Calculated properties

At the r²SCAN level, Pt3Hf3Mg2 [P63/mcm] shows a hyperbolic bandwidth of 0.00 eV and a mean interband ε″ (800–2500 nm) of 37.
At the r²SCAN level, Ti6Si2S [P-62m] shows a rigidity modulus of 78.7 GPa, a modulus of elasticity of 202 GPa, a Poisson's ratio ν of 0.28, a crystal density of 4.60 g/cm^3, an incompressibility K of 154 GPa and a universal anisotropy index A^U of 0.71.
At the r²SCAN + SOC level, C12H13BF2O4 [P-1] shows a valence-band spin splitting of 0.00 meV, a coefficient α of the SOC-induced valence-band spin splitting of 0.00 eV Å, a conduction-band spin splitting of 0.00 meV and a CB spin-splitting coefficient α of 0.00 eV Å.
At the r²SCAN level, ordered Zr0.5Ti0.5Cu2 [P4/mmm] shows a volume per atom of 14.2 Å³ per atom.